Crystal; Symmetry; Case; Method; Remark; Result
Sn2Ge2SeTe3; No. 8; sheared by +1.5% between the [010] and [001] axes; PET-OMAD-S (machine-learned potential); -; "strain energy 0.526 meV atom⁻¹; shear stress component 0.411 GPa"
MgHg3STe3; No. 160; -; SG4; -; "polycrystalline shear modulus in the Voigt-Reuss-Hill approximation 11.77 GPa; VRH Young's modulus 32.28 GPa; single-crystal elastic constant C11 61.89 GPa; single-crystal elastic constant C12 34.05 GPa; single-crystal elastic constant C13 29.64 GPa; single-crystal elastic constant C33 67.68 GPa"
C12H10Cl2CdN2O4; No. 2; -; rVV10; doubtful; harmonic average of the effective mass of holes over crystal directions 1.993 m_e
CuClI; No. 2; ordered, space group P-1, 54% unlike pairs; LDA+U; -; average DOS within approximately ±0.4 eV of the Fermi level 0.479 states/eV per atom
Sn5NiU; No. 123; -; HSEsol; -; total magnetic moment per atom 0.38 μB per atom
C14H12N2O4; No. 2; -; SCAN0; -; calculated lowest direct bandgap 4.848 eV
BiMoF6; No. 148; -; MACE-MPA-0 (machine-learned potential); without LO-TO splitting; highest phonon wavenumber at q = 0 (without LO–TO splitting) 540 1/cm
CsGeSbI6; P-31c; -; DFT-PBEsol; -; "harmonic average of the effective mass of holes over crystal directions 3.909 m_e; energy per atom referenced to the P312 atomic arrangement 0.008 meV atom⁻¹"
BiCs2SbO4; No. 5; -; r2SCAN+D3(BJ); doubtful: it includes the strain energy of another functional's geometry; ΔHf -1.57 eV atom⁻¹
CsMg2Hg2As3; Pmmm; -; hybrid DFT (HSE06); -; calculated lowest direct bandgap 0.615 eV
Cr2TaC2; No. 166; -; DFT (LDA); -; calculated Eg 0.00 eV
SBr3; No. 8; -; GLLB-SC; doubtful; harmonic average of the effective mass of holes over crystal directions 3.777 m_e
Sn4Co; No. 125; +0.5% biaxial strain parallel to (001); hybrid DFT (HSE06); -; average of the two in-plane principal stresses (tension taken as positive) 1.029 GPa
K2Fr4ICl5; No. 164; under 4 GPa pressure; DFT-PBEsol; -; harmonic average of the effective mass of holes over crystal directions 1.222 m_e
Na2Ta2Se3S; P3m1; -; hybrid DFT (HSE06); -; calculated Eg 0.92 eV
Mg3Hg2Te5; No. 160; -; WC; -; ΔHf -0.55 eV atom⁻¹
C8H7NO2; No. 4; -; r2SCAN+D4; doubtful; harmonic average of the effective mass of holes over crystal directions 2.259 m_e
Hf2Ti2NbN5; R-3m; +1.2% biaxial strain in the (0001) plane; DFT-PBEsol; -; "average DOS within approximately ±0.2 eV of the Fermi level 0.362 states/eV per atom; strain energy 4.593 meV atom⁻¹; average of the two in-plane principal stresses (tension taken as positive) 5.778 GPa"
HgRbK3P2; No. 160; -; hybrid DFT (HSE06); -; calculated lowest direct bandgap 1.643 eV
Ga5NiCoLa; No. 12; -; SevenNet-0 (machine-learned potential); -; "polycrystalline shear modulus in the Voigt-Reuss-Hill approximation 20.96 GPa; VRH Young's modulus 58.26 GPa; largest normal-mode wavenumber at the simulation cell's Brillouin-zone center 298.1 1/cm; energy per atom referenced to the Imm2 atomic arrangement 2.843 meV atom⁻¹; Voigt-Reuss-Hill Poisson ratio ν_VRH 0.390; longitudinal wave speed cL in a polycrystal 3.979 km/s"
IrSbTe; P213; -; DFT-PBEsol; -; volume per atom 21.9 Å³ per atom
Zn2Rh4HfSi; No. 123; -; DFT (r2SCAN); -; "average DOS within approximately ±0.2 eV of the Fermi level 0.203 states/eV per atom; polycrystalline shear modulus in the Voigt-Reuss-Hill approximation 86.31 GPa; VRH Young's modulus 228.4 GPa; single-crystal elastic constant C11 325.4 GPa; single-crystal elastic constant C12 139.8 GPa; single-crystal elastic constant C13 183.2 GPa"
Ni7Rh; No. 225; -1.6% biaxial strain parallel to (001); DFT (LDA); -; total magnetic moment per atom 0.55 μB per atom
RuScCs2O6; No. 225; -; MACE-MPA-0 (machine-learned potential); -; volume per atom 14.4 Å³ per atom
InFeMn2N; No. 123; -; DFT (LDA); -; total magnetic moment per atom 0.52 μB per atom
ZrTeSe4; No. 12; -3% biaxial strain parallel to (100); v2-sregTM; -; harmonic average of the effective mass of holes over crystal directions 0.228 m_e
B20 CoSi; No. 198; -; DFT (r2SCAN); -; calculated Eg 0.00 eV
BeCd3S3Se; No. 123; -; PET-MAD-S 1.6 (machine-learned potential); -; "polycrystalline shear modulus in the Voigt-Reuss-Hill approximation 39.31 GPa; VRH Young's modulus 101.7 GPa; single-crystal elastic constant C11 127.1 GPa; single-crystal elastic constant C12 53.66 GPa; single-crystal elastic constant C13 58.22 GPa; single-crystal elastic constant C33 143.4 GPa"
NbHfPt2Te8; C2/m; -; rVV10; -; bulk modulus B 40 GPa
VInF6; No. 225; lattice fixed to that of LuVF6; TPSS; -; total magnetic moment per atom 0.25 μB per atom
Ga2K2As3; No. 14; ε_[100] = +0.75%, uniaxial; DFT (r2SCAN); -; "harmonic average of the effective mass of holes over crystal directions 0.406 m_e; strain energy 0.326 meV atom⁻¹; tension-positive uniaxial stress 0.524 GPa"
Cd4PbS5; No. 160; -; hybrid DFT (HSE06); doubtful: it includes the strain energy of another functional's geometry; ΔHf -0.65 eV atom⁻¹